Compound	Space group	Method	Remark	Energy of mixing from HfZr2N and TiZr2N in the Immm structure [meV/atom]
monoclinic ordered Hf₀.₅Ti₀.₅Zr₂N	C2/m	optB88-vdW	doubtful: it includes the strain energy of another functional's geometry	9.867